First-principles data

[r²SCAN+rVV10] a shorted capacitor of polar (Pca21) Hf0.5Zr0.5O2 (001) between Mo(110) electrodes, 8 cation planes thick, ordered alloy, bcc Mo strained to fit the film, abrupt single-domain model, polarization counted from cubic fluorite, with 1/2 N added for each outermost cation at its top interface, at the bottom electrode (remark: this method missed its lab check; includes any change in the interface's bonding): change in electron barrier height on polarisation reversal (pointing away from the electrode minus towards it) = -0.02 eV, effective screening length = -0.001 Å
[PBEsol with a finer k-mesh on r²SCAN+rVV10 geometries] TiN/o-Hf₀.₅Zr₀.₅O₂/TiN stack in short circuit ((001)-oriented Pca2_1 film, Ti-terminated (111) electrodes), 8 cation planes thick, ordered alloy, rock-salt TiN strained to fit the film, single domain, polarization counted from cubic fluorite, with Sn in place of all the outermost cations at its top interface, at the bottom electrode (remark: the same calculation in r2SCAN+rVV10 missed its lab check; an interface reacted; includes any change in the interface's bonding): change in electron barrier height on polarisation reversal (pointing away from the electrode minus towards it) = 0.31 eV